## Ca2FeNbO6 (C2/c, #15)
r²SCAN results
atomic volume: 11.7 Å³/atom

## Pd5Se(1 0 -1) slab (C2/m, #12)
r²SCAN results
surface energy γ: 0.98 J m⁻²